Computed values

| crystal | space group | case | functional | density of states within about 0.4 eV of the Fermi energy [states/eV per atom] |
|---|---|---|---|---|
| Zr$_2$PtPdCu$_2$In$_2$ | P$\bar{4}$m2 | neutral indium vacancy, 32-atom supercell | HISS | 0.408 |
| WMoGeSi$_3$ | P4/mmm | neutral silicon vacancy (next to 4 Ge, 1 Mo, 1 Si and 4 W), 48-atom supercell | r²SCAN | 0.253 |